| formula | symmetry | system | experiment | functional | remark | formation energy [eV/atom] |
|---|---|---|---|---|---|---|
| HfNbSnS6 | P312 | - | - | rev-vdW-DF2 | - | -1.07 |
| baryte (BaSO4) | - | - | formation enthalpy = -2.531 eV/atom (barite, 298 K) | PBEsol+D3(BJ) | doubtful: it includes the strain energy of another functional's geometry | -2.45 |
| Mg2Au3Ag4 | C2/m | - | - | GGA-PBEsol | - | -0.29 |
| TaIrCuNi3 | R3m, no. 160 | - | - | LDA | doubtful: it includes the strain energy of another functional's geometry | -0.27 |
| Y2PdAg | P4/mmm | - | - | HSE | doubtful: it includes the strain energy of another functional's geometry | -0.68 |
| MgCdZnO3 | P2/m | - | - | r²SCAN | - | -1.82 |
| ScNbPt2Sn2 | Pmn21 | - | - | HSE | doubtful: it includes the strain energy of another functional's geometry | -1.02 |
| Hf4NiPd7Sn4 | P-43m, no. 215 | - | - | BEEF-vdW | - | -0.63 |
| LaInZnSe3 | P21/m, no. 11 | - | - | HSE | - | -1.25 |
| Sr4Pd2Au | R-3m, no. 166 | - | - | MS-PBEl | doubtful: it includes the strain energy of another functional's geometry | -0.47 |
| Zr12In2BiSb | Fm-3, no. 202 | - | - | optPBE-vdW | doubtful: it includes the strain energy of another functional's geometry | -0.26 |
| MoReS4 | Pc, no. 7 | two-dimensional crystal, 1-layer slab | - | rev-vdW-DF2 | - | -0.66 |